With rev-vdW-DF2, we obtain for the reaction CH* → C* + H* on Al-terminated Al3Ti(110) precovered with 10.7 C per nm² (1.4 nm² cell) (remark: this method missed its lab check on clean surfaces' barriers; the layer has a lower arrangement that the search missed; the surface itself rearranges; counts from the reactant's rearranged layer; may include a further rebuilding of the surface) a coverage-induced shift of the transition-state energy from its clean-surface value, both relative to the gas phase of -0.15 eV.
Calculations on a random distribution of Ar on the Ir sublattice of cubic Ir (#225) (N_defects/N_sites = 5.8/100) with r²SCAN on PBEsol geometries yield an approximate percentage of the projected density of states at EF on Ir atoms of 98 % and an approximate percentage of the projected density of states at EF on Ar atoms of 2 %.
With HSE06 on r²SCAN geometries, we obtain for a Zn atom (bonded to 3 O; to 4 O without the defect; 1.77 Å from the defect) at an O vacancy (charge 0; the missing O was bonded to 4 Zn; nearest metals Zn at 1.6 Å, Zn at 1.8 Å, Zn at 1.8 Å, Zn at 2.9 Å and Zn at 3.1 Å) in amorphous In-Ga-Zn oxide (In:Ga:Zn = 1:3:6) (remark: such values missed their lab check; a learned potential made the glass) a zinc-67 quadrupolar coupling C_Q of 23.1 MHz.
Calculations on a shorted capacitor of polar (Pca21) Hf0.5Zr0.5O2 (001) between W(110) electrodes (8 cation planes thick, ordered alloy, bcc W strained to fit the film, abrupt single-domain model, polarization counted from cubic fluorite, with 1/2 O removed and 1/2 F added for each outermost cation at its top interface, polarized toward the top interface) with TASK on r²SCAN+rVV10 geometries (remark: not checked against measurements) yield a shift in the top-electrode electron injection barrier, referenced to the stoichiometric interface of -0.11 eV.
Calculations on a surface Si atom (bonded to 4 Si, and to Ru of the adsorbate; 1.9 Å below the adsorbate-free surface's top heavy atom) beside reacted RuO4 (split into HO3Ru (with H from the slab, on Si) and O (on Si)) on Si(110), with one H on each top Si atom (coverage 0.80 per nm²) with r²SCAN ΔSCF on r²SCAN+rVV10 geometries (remark: its lab check passed, but had no case like this; other products may be lower) yield a Si 2p3/2 BE (vs. E_vac of the adsorbate-free surface, one-point calibration to experiment) of 104.12 eV, a Si 2p3/2 core-level shift with respect to the substrate line of 0.23 eV, a ΔBE_initial(Si 2p3/2) vs. substrate peak of 0.41 eV and a relaxation contribution to the Si 2p3/2 chemical shift with respect to the substrate peak of -0.18 eV.
Calculations on an ordered monolayer of the alcohol C4H10O (R-OH → RO* + H*, R = butyl, H* on a surface anion) on clean (10-10) facet of AlN (1-molecule cell, 3.24 molecules/nm²) with rev-vdW-DF2 (remark: this kind of calculation missed its lab check; such tilts were far too large) yield a chain tilt angle from the surface normal of 85 °.
Calculations on InSb (F-43m) with O on 6.25% of the Sb sites (9.0×10²⁰ cm⁻³) (periodic array of neutral dopants, at the undoped r2SCAN+rVV10 lattice, no spin-orbit coupling) with LAK on r²SCAN geometries (remark: not checked against measurements; its carriers are neither clearly free nor bound) yield a computed average in-gap impurity band energy relative to the VBM of 0.42 eV, a computed in-gap impurity band minimum (energy above the VBM) of 0.00 eV, a computed in-gap impurity band top (VBM = 0) of 0.60 eV, an occupied fraction of the impurity-derived gap states of 50 %, a proportion of the impurity-induced gap states residing on oxygen of 5 % and a weight of the in-gap impurity band on the neighbors of O of 30 %.
Calculations on Zn_3 on clean RuO2(110) (minimum-energy configuration found, non-reacted with the surface) with GGA-PBEsol (remark: the same calculation in r2SCAN+rVV10 missed its lab check; a much lower form may have been missed; the slab's magnetism may be an artefact; the heaped form may be barely stable, or a saddle) yield an energy gain per atom on clustering of isolated adatoms (positive if clustering is favourable) of 0.46 eV, a ΔE for detaching one adatom to infinite separation on the surface of 0.20 eV, a formation energy per metal atom (reference: bulk metal) of -0.08 eV and a per-atom atomization energy of the supported cluster, to free atoms and the bare surface of 1.66 eV.
With PBEsol on r²SCAN geometries, we obtain for an extra Ga atom in amorphous Ru50Ti50 (relaxed from the largest voids, mean over sites) (remark: not checked against measurements; a learned potential made the glass) an E_sol (ref. bulk Ga) of -0.63 eV and a transition-state solution energy for the easiest hop, relative to bulk gallium of 0.66 eV.
Calculations on Bi_{Se} in orthorhombic GeAsSe (#52) with DD-RSH-CAM (remark: this method missed its lab check on levels) yield a zero-phonon line (ZPL) for hole capture at q = -1 of 1.57 eV, a lattice reorganization energy λ (h⁺ capture, initial q = -1) of 0.15 eV, a mean energy of the phonons coupled to hole capture by a centre of charge -1 of 23 meV, a lower limit on the Huang–Rhys factor for hole capture by a center of charge -1 of 6.3, a classical activation barrier to radiationless hole capture at a centre of charge -1 of 3.50 eV and a luminescence peak if a centre of charge -1 captures a hole radiatively of 1.43 eV.
With RPBE on r²SCAN+rVV10 geometries, we obtain for (001)-oriented polar orthorhombic ZrO2 (space group Pca2_1) between short-circuited (0001)-oriented ruthenium electrodes (8 cation planes thick, hcp Ru strained to fit the film, abrupt single-domain model, polarization counted from cubic fluorite, polarized from bottom to top, with one O moved from the film's outermost layer into the electrode at the top interface, one per 80 Å², neutral cell) (remark: the same calculation in r2SCAN+rVV10 missed its lab check; the electrode is strained by up to 5.5%; includes a slide or shear of the stack) a ΔE for O transfer (film → electrode) of 3.97 eV.
With PBE0-D3(BJ)/SMD//B3LYP-D4 with 12 explicit outer waters, we obtain for [Sc(C2H5O7P2)(H2O)4] = [Sc(C2H5O7P2)(OH)(H2O)3]⁻ + H⁺ in aqueous solution (ligand, in any protonation state: 1-hydroxyethane-1,1-diphosphonate) (remark: the same calculation in ωB97M-V/SMD missed its lab check; the method's mean absolute error on like measurements is 2.2 log units) a pKa (25 °C) of 1.3.
Calculations on the reaction ZrCl3* + F* + SiCl4(g) → ZrCl4* + SiFCl3(g) at a top Zr atom (originally bonded to 6 F; already out on the surface, 6.4 Å from its lattice site) on fluorinated m-ZrO2(-111) with 18.0 F/nm² (for a reconstructed variant of the surface, lateral cell area 1.33 nm²) with ωB97M-V//r²SCAN+rVV10 (remark: not checked against measurements; a state may be metastable; the surface has many rebuilt forms, and lower ones may exist; the surface is metastable, as it has a lower form) yield a ΔE_uptake of the ligand of -0.04 eV.
Calculations on Cd_{Zr} in m-ZrO2 (net magnetization 0 μB (q = 0), 1 μB (q = -1)) with r²SCAN (remark: one charge is never the lowest (negative U); from an extrapolated curve; such values missed their lab check) yield a relaxation energy in charge state 0, from the equilibrium geometry of charge state -1 of 3.34 eV and a relaxation energy in charge state -1, from the equilibrium geometry of charge state 0 of 3.83 eV.
Calculations on an In atom (bonded to 6 O; 3.65 Å from the defect) at interstitial H (charge -1; as a hydroxyl; nearest metals Ga at 2.3 Å, Ga at 2.8 Å, Ga at 2.8 Å, Ga at 2.8 Å and Ga at 3.2 Å) in amorphous In-Ga-O with In:Ga = 1:5 with LAK on r²SCAN geometries (remark: such values missed their lab check, which had only other elements; a learned potential made the glass; the structure isn't a minimum in HSE06; metals trap two of the electrons, and in HSE06 such forms are almost never as stable as charge +1) yield a ¹¹⁵In NMR quadrupolar coupling parameter C_Q of 154 MHz.
With optB86b-vdW on r²SCAN geometries, we obtain for Fe_{Ta} in cubic TaC (#225) (remark: not checked against measurements) a solution energy of Fe relative to bulk Fe and bulk Ta of 3.00 eV.